{"compound": "Tl2PuSnTe4", "space_group": "P2/m", "method": "r²SCAN+rVV10", "barycentre of the filled part of the Te 5p band referenced to the Fermi energy [eV]": -2.12}
{"compound": "ordered LaSe0.25S0.75", "space_group": "No. 221", "method": "r²SCAN+rVV10", "barycentre of the filled part of the S 3p band referenced to the Fermi energy [eV]": -4.60}
{"compound": "La5Si2As2", "space_group": "No. 64", "method": "r²SCAN+rVV10", "barycentre of the filled part of the As 4s band referenced to the Fermi energy [eV]": -10.54, "As 4p electron count per atom (filled states)": 3.7, "barycentre of the filled part of the As 4p band referenced to the Fermi energy [eV]": -2.64}
{"compound": "CuSn2S4", "space_group": "No. 227", "method": "r2SCAN meta-GGA", "barycentre of the filled part of the S 3p band referenced to the Fermi energy [eV]": -4.24}
{"compound": "LiCrUSe4", "space_group": "No. 74", "method": "r2SCAN meta-GGA", "barycentre of the filled part of the Se 4p band referenced to the Fermi energy [eV]": -3.03}
{"compound": "Mg8InBi6", "space_group": "No. 148", "method": "r²SCAN+rVV10", "barycentre of the filled part of the Bi 6p band referenced to the Fermi energy [eV]": -2.21}
{"compound": "CrSbSe4", "space_group": "C2/m", "method": "r²SCAN+rVV10", "barycentre of the filled part of the Se 4p band referenced to the Fermi energy [eV]": -2.47}
{"compound": "TmNi4As2", "space_group": "No. 136", "method": "r2SCAN meta-GGA", "barycentre of the filled part of the As 4p band referenced to the Fermi energy [eV]": -4.92}
{"compound": "YScTeSe", "space_group": "No. 160", "method": "r2SCAN meta-GGA", "barycentre of the filled part of the Te 5p band referenced to the Fermi energy [eV]": -4.15, "Se 4p electron count per atom (filled states)": 4.6, "barycentre of the filled part of the Se 4p band referenced to the Fermi energy [eV]": -5.43}
{"compound": "La2Co2SnGeC", "space_group": "No. 8", "method": "r2SCAN meta-GGA", "barycentre of the filled part of the Ge 4p band referenced to the Fermi energy [eV]": -2.68, "C 2p electron count per atom (filled states)": 3.1, "barycentre of the filled part of the C 2p band referenced to the Fermi energy [eV]": -4.05}
{"compound": "BiCuSnS4", "space_group": "Imma", "method": "r2SCAN meta-GGA", "barycentre of the filled part of the Sn 5s band referenced to the Fermi energy [eV]": -8.31, "Sn 5p electron count per atom (filled states)": 1.9, "S 3p electron count per atom (filled states)": 4.7, "barycentre of the filled part of the S 3p band referenced to the Fermi energy [eV]": -3.21}
{"compound": "Ba2SnSbTe5", "space_group": "No. 36", "method": "r²SCAN+rVV10", "barycentre of the filled part of the Sb 5s band referenced to the Fermi energy [eV]": -9.46, "Sb 5p electron count per atom (filled states)": 2.7, "Te 5s electron count per atom (filled states)": 1.8, "barycentre of the filled part of the Te 5s band referenced to the Fermi energy [eV]": -11.43, "Te 5p electron count per atom (filled states)": 4.7, "barycentre of the filled part of the Te 5p band referenced to the Fermi energy [eV]": -2.83}
{"compound": "DyFe2SiC", "space_group": "No. 63", "method": "r2SCAN meta-GGA", "barycentre of the filled part of the C 2p band referenced to the Fermi energy [eV]": -3.57}
{"compound": "PuRe2SiC", "space_group": "No. 63", "method": "r2SCAN meta-GGA", "barycentre of the filled part of the Si 3p band referenced to the Fermi energy [eV]": -4.23, "C 2p electron count per atom (filled states)": 3.1, "barycentre of the filled part of the C 2p band referenced to the Fermi energy [eV]": -4.05}
{"compound": "Y6GeAs2Te3", "space_group": "No. 12", "method": "r²SCAN+rVV10", "barycentre of the filled part of the As 4s band referenced to the Fermi energy [eV]": -11.35, "As 4p electron count per atom (filled states)": 4.0, "barycentre of the filled part of the As 4p band referenced to the Fermi energy [eV]": -3.27, "Te 5s electron count per atom (filled states)": 1.6, "barycentre of the filled part of the Te 5s band referenced to the Fermi energy [eV]": -12.43, "Te 5p electron count per atom (filled states)": 4.6}
{"compound": "Sn6As5", "space_group": "C2/m", "method": "r²SCAN+rVV10", "barycentre of the filled part of the As 4p band referenced to the Fermi energy [eV]": -3.36}
{"compound": "PdGe2Te4", "space_group": "R-3m", "method": "r²SCAN+rVV10", "barycentre of the filled part of the Te 5s band referenced to the Fermi energy [eV]": -11.78, "Te 5p electron count per atom (filled states)": 4.1, "barycentre of the filled part of the Te 5p band referenced to the Fermi energy [eV]": -3.43}
{"compound": "Rb2U2SnSe6", "space_group": "C2/m", "method": "r²SCAN+rVV10", "barycentre of the filled part of the Sn 5s band referenced to the Fermi energy [eV]": -5.68, "Sn 5p electron count per atom (filled states)": 1.6, "Se 4p electron count per atom (filled states)": 4.6, "barycentre of the filled part of the Se 4p band referenced to the Fermi energy [eV]": -2.79}
{"compound": "Sn2BiTe", "space_group": "No. 141", "method": "r²SCAN+rVV10", "barycentre of the filled part of the Bi 6p band referenced to the Fermi energy [eV]": -2.78, "Te 5s electron count per atom (filled states)": 1.8, "barycentre of the filled part of the Te 5s band referenced to the Fermi energy [eV]": -11.56, "Te 5p electron count per atom (filled states)": 4.2, "barycentre of the filled part of the Te 5p band referenced to the Fermi energy [eV]": -3.13}
{"compound": "YZr2As3", "space_group": "No. 71", "method": "r2SCAN meta-GGA", "barycentre of the filled part of the As 4p band referenced to the Fermi energy [eV]": -3.71}
{"compound": "lanthanum diarsenide", "space_group": "No. 64", "method": "r²SCAN+rVV10", "barycentre of the filled part of the As 4p band referenced to the Fermi energy [eV]": -2.24}
{"compound": "Y2Ni3PdP4", "space_group": "No. 115", "method": "r2SCAN meta-GGA", "barycentre of the filled part of the P 3p band referenced to the Fermi energy [eV]": -4.84}
{"compound": "AgBiSn2Se4", "space_group": "No. 10", "method": "r²SCAN+rVV10", "barycentre of the filled part of the Sn 5s band referenced to the Fermi energy [eV]": -6.17, "Sn 5p electron count per atom (filled states)": 1.7, "Se 4p electron count per atom (filled states)": 4.6, "barycentre of the filled part of the Se 4p band referenced to the Fermi energy [eV]": -3.37}
{"compound": "Y6CSe3S2", "space_group": "C2/m", "method": "r2SCAN meta-GGA", "barycentre of the filled part of the S 3p band referenced to the Fermi energy [eV]": -5.51}